Calculated properties

- orthorhombic ReAl₆ (space group Cmcm, no. 63), vacant aluminum site (Vac_Al): PBEsol (remark: the same calculation in r2SCAN missed its lab check on diffusion in compounds) a-axis diffusion barrier 0.76 eV, activation energy for diffusion along a (formation + migration), stoichiometric crystal at 300 °C 2.01 eV, migration barrier along b 0.57 eV, total diffusion barrier along the b axis including defect formation, at stoichiometry and 300 °C 1.82 eV, migration energy E_m (∥ c) 0.43 eV, activation enthalpy for diffusion parallel to c, ΔH_f + ΔH_m, at stoichiometry and 300 °C 1.67 eV
- the Cu adatom on Al-terminated C2/m CuAl(110), ideal cut, lowest-energy termination, cell with β = 125°: PBEsol (remark: the same calculation in r2SCAN missed its lab check on pure metals' adatoms; its lowest form is Cu on Al's site plus Al adatom; this ideal face wouldn't be stable in equilibrium) migration energy along [11̄0] 0.72 eV, ΔE_f + ΔE_m for diffusive transport along [11̄0], stoichiometric crystal at 300 °C 0.93 eV, energy of the saddle point for diffusion in the [11̄0] direction with respect to the unreconstructed defect 0.50 eV
- monoclinic ZrO2 (space group P21/c), Mg migration by the interstitial mechanism, path: the lowest for long-range travel, charge +2: PBEsol (remark: not checked against measurements) activation barrier for hopping 2.50 eV
- cubic scandium trialuminide (space group Pm3̄m, no. 221), vacancy-mediated indium diffusion, replacing aluminum, with an aluminum-site vacancy as its partner: RPBE on r²SCAN geometries (remark: not checked against measurements; activation energies built on it missed their lab check) E_m (3D) 0.99 eV, maximum saddle-point energy of the dopant-moving jumps, with the lowest dopant–vacancy pair as zero 0.72 eV
- MnP-type nickel monosilicide, Oᵢ diffusion, path: the lowest for long-range travel along one line: r2SCAN (remark: not checked against measurements) activation barrier for hopping 0.52 eV
- hexagonal niobium diboride (space group P6/mmm, no. 191), niobium vacancy (Vac_Nb) diffusion, self-diffusion: PBEsol on r²SCAN geometries (remark: not checked against measurements; activation energies built on it missed their lab check) migration barrier within the (001) plane 6.27 eV, E_m (3D), upper bound 8.75 eV
- cubic AlPt (space group P2₁3, no. 198), interstitial platinum (Ptᵢ): r2SCAN (remark: this method missed its lab check on diffusion in compounds) activation barrier for hopping 0.94 eV, diffusion activation energy Q, E_f + E_m, stoichiometric composition at 300 °C 5.08 eV
- tetragonal Ta₄N₅ (space group I4/m, no. 87), Coᵢ diffusion: optB86b-vdW on r²SCAN geometries (remark: not checked against measurements; a lower path may be missing) E_m (3D) 4.41 eV, highest saddle-point energy along the Co diffusion path relative to bulk Co 6.50 eV
- tetragonal AlTiN₂ (space group I4₁/amd, no. 141), Coᵢ diffusion, ordered alloy: HSE06 on r²SCAN geometries (remark: not checked against measurements; a hybrid on so coarse a k-mesh is unreliable in a metal) migration energy along [100] 1.32 eV
- tetragonal Ti₂CN (space group I4₁/amd, no. 141), Wᵢ diffusion, ordered alloy: HSE06 on r²SCAN geometries (remark: not checked against measurements; a hybrid on so coarse a k-mesh is unreliable in a metal) migration energy along [100] 1.05 eV
- diffusion of the Al vacancy along the Σ7 (321)[-111] symmetric tilt grain boundary in CsCl-type NiAl: PBEsol (remark: not checked against measurements) migration energy along [1̄11] 1.45 eV, migration energy along [14̄5] 1.45 eV, minimum migration barrier over directions, relative to the bulk value -0.46 eV, migration barrier in the easiest direction minus the bulk's, plus the segregation energy -0.94 eV
- c-indium(III) oxide, vacancy-assisted diffusion of substitutional hafnium on indium sites, path: the lowest for long-range travel, charge -2: HSE06 (remark: not checked against measurements) activation barrier for hopping 3.04 eV, pressure derivative of the migration barrier, dE_m/dP -0.8 Å^3, biaxial strain sensitivity of the activation energy for migration, (001) plane, tension positive, signed minimum over orientations -146 meV/%, biaxial strain sensitivity of the activation energy for migration, (001) plane, tension positive, signed maximum over orientations 121 meV/%, lowest (signed) strain coefficient of the migration energy among orientations, under uniaxial tension along [110] -77 meV/%, max. dE_m/dε over orientations (uniaxial stress ∥ [110], tensile ε > 0) 104 meV/%
- sapphire (aluminum oxide), Brᵢ diffusion, path: the lowest for long-range travel, charge +1: r2SCAN (remark: not checked against measurements) activation barrier for hopping 1.53 eV
- CuAu-I ordered InGaAs2 (space group P-4m2), Al migration by the interstitial mechanism, an ordered alloy, path: the lowest for long-range travel within one plane, charge +3: HSE06 (remark: not checked against measurements) activation barrier for hopping 1.24 eV, pressure derivative of the migration barrier, dE_m/dP -7.4 Å^3, ∂E_m/∂ε_biax in the (001) plane, tensile strain positive 43 meV/%, (∂E_m/∂ε)_min over orientations, uniaxial stress along [100] in the tetragonal setting, tension positive 16 meV/%, maximum strain derivative of the migration barrier over orientations, for tensile strain under uniaxial stress along [100] of the tetragonal cell 26 meV/%
- fluorite-type cobalt disilicide, vacancy-assisted diffusion of substitutional zinc on cobalt sites, path: the lowest for long-range travel: RPBE (remark: not checked against measurements) activation barrier for hopping 2.64 eV, pressure derivative of the migration barrier, dE_m/dP 6.9 Å^3, biaxial strain sensitivity of the activation energy for migration, (001) plane, tension positive, signed minimum over orientations -104 meV/%, biaxial strain sensitivity of the activation energy for migration, (001) plane, tension positive, signed maximum over orientations -1 meV/%, lowest (signed) strain coefficient of the migration energy among orientations, under uniaxial tension along [100] -51 meV/%, max. dE_m/dε over orientations (uniaxial stress ∥ [100], tensile ε > 0) 13 meV/%
- Si surface vacancy on C49 TiSi₂(110) (Si-terminated), topmost atoms moved to the most favorable positions found, as-cut periodicity retained: RPBE (remark: the same calculation in r2SCAN missed its lab check on pure metals' adatoms; a lower path may exist; uses lower magnetic states in which it wasn't relaxed; this form of the face wouldn't be stable in equilibrium) migration energy E_m for motion across [001] 0.99 eV